First-principles data

1. amorphous In-Ga-Zn oxide (In:Ga:Zn = 1:3:6), O atom (of a hydroxyl; neighbours Ga at 2.00 Å (which has 5 O), Zn at 2.10 Å (4 O), Zn at 2.15 Å (3 O); H at 0.987 Å; 0.99 Å from the defect) at interstitial H (charge -1; as a hydroxyl; nearest metals Zn at 2.6 Å, Zn at 2.6 Å, Zn at 2.6 Å, Ga at 2.6 Å and Zn at 2.8 Å): HSE06 on r2SCAN geometries (remark: such values missed their lab check; a learned potential made the glass; it may ionize in a larger cell; metals trap two of the electrons, and in HSE06 such forms are almost never as stable as charge +1; includes a lasting rearrangement of the glass) ¹⁷O QCC (C_Q) -5.57 MHz, quadrupolar asymmetry parameter ηQ 0.72
2. amorphous In-Ga-Zn oxide (In:Ga:Zn = 2:3:1), O atom (bonded to 1 In and 2 Ga; 3.88 Å from the defect) at an O vacancy with one H 2.6 Å away (charge -1; as H on metal; the missing O was bonded to 3 In; the metals nearest to the vacant site are In at 1.5 Å, In at 2.0 Å, In at 2.3 Å, Ga at 3.1 Å and Zn at 3.2 Å): LAK on r2SCAN geometries (remark: such values missed their lab check; a learned potential made the glass; metals trap two of the electrons, and in HSE06 such forms are almost never as stable as charge +1) ¹⁷O QCC (C_Q) -5.32 MHz
3. amorphous In-Ga-Zn oxide (In:Ga:Zn = 1:4:1), O atom (bonded to 3 Ga at 1.85 to 1.98 Å), defect-free, quenched sample 3: HSE06 on r2SCAN geometries (remark: such values missed their lab check; a learned potential made the glass) ¹⁷O QCC (C_Q) 5.08 MHz
4. amorphous Ga-Zn mixed oxide with a molar Ga-to-Zn ratio of 5:1, O atom (bonded to 2 Ga and 1 Zn at 1.79 to 1.97 Å) (the higher in coupling of 2 such), quenched structure 3, no defects: r²SCAN (remark: such values missed their lab check; a learned potential made the glass) ¹⁷O QCC (C_Q) 5.62 MHz, quadrupolar asymmetry parameter ηQ 0.61
5. amorphous In-Ga mixed oxide with a molar In-to-Ga ratio of 1:2, O atom (bonded to 1 In and 2 Ga; 2.98 Å from the defect) at an O vacancy (charge +2; the missing O was bonded to 2 In and 1 Ga; nearest metals Ga at 2.1 Å, In at 2.2 Å, In at 2.4 Å, Ga at 2.9 Å and Ga at 3.4 Å): HSE06 on r2SCAN geometries (remark: such values missed their lab check; a learned potential made the glass) ¹⁷O QCC (C_Q) 6.37 MHz
6. amorphous In-Zn oxide (In:Zn = 5:1), O atom (bonded to 2 In and 2 Zn at 2.01 to 2.11 Å), defect-free, quenched sample 6: HSE06 on r2SCAN geometries (remark: such values missed their lab check; a learned potential made the glass) ¹⁷O QCC (C_Q) -3.12 MHz
7. amorphous In-Ga mixed oxide with a molar In-to-Ga ratio of 2:1, O atom (bonded to 2 In and 1 Ga; 3.61 Å from the defect) at an O vacancy (charge 0; the missing O was bonded to 2 In and 2 Ga; nearest metals In at 1.8 Å, Ga at 1.8 Å, In at 2.1 Å, Ga at 2.3 Å and Ga at 3.7 Å): LAK on r2SCAN geometries (remark: such values missed their lab check; a learned potential made the glass) ¹⁷O QCC (C_Q) 4.34 MHz
8. amorphous In-Ga mixed oxide with a molar In-to-Ga ratio of 1:5, O atom (bonded to 3 Ga; 2.43 Å from the defect) (the lower in coupling of 2 such) at an O vacancy (charge +2; the missing O was bonded to 1 In and 2 Ga; nearest metals Ga at 2.2 Å, Ga at 2.4 Å, Ga at 2.8 Å, Ga at 2.8 Å and In at 2.9 Å): r²SCAN (remark: such values missed their lab check; a learned potential made the glass; the sign means little, as η is near 1) ¹⁷O QCC (C_Q) -5.68 MHz, quadrupolar asymmetry parameter ηQ 0.90